Simulation summary

Formula & Symmetry & Case & Theory & Remark & Result \\
\hline
Li2O & Fm-3m & ε_[111] = +1.5%, uniaxial & DFT-LDA & - & harmonic mean of the directional hole effective masses 1.371 m_e; energy relative to the unstrained structure 0.846 meV per atom; uniaxial tensile stress (negative in compression) 2.346 GPa \\
Ag2AlBSe4 & I-4 & - & r2SCAN-L & doubtful: it includes the strain energy of another functional's geometry & ΔEf -0.4 eV per atom \\
BeCd4Se5 & I-4 & - & DFT (PBEsol) & - & elastic modulus C13 48.41 GPa; elastic modulus C33 74.36 GPa; elastic modulus C44 27.74 GPa; isotropic Poisson ratio (VRH) 0.341; polycrystalline longitudinal elastic wave velocity vl 3.852 km/s; isotropic aggregate VS 1.890 km/s \\
LiPd5As & P4/mmm & - & DFT (r2SCAN) & - & mass per unit volume 9.479 g/cm^3; average distance from each atom to its closest neighbor 2.564 Å; a-axis length 3.954 Å; c-axis lattice parameter 6.881 Å; ⟨dNN⟩ (Li site, 12-fold coordination) 2.778 Å \\